Calculated properties

[rVV10] vanadium diselenide (R3m, no. 160), at 2 GPa: volume = 20 Å³/atom
[mBJ] ordered InP0.75As0.25 (Amm2, no. 38): calculated band gap = 1.2 eV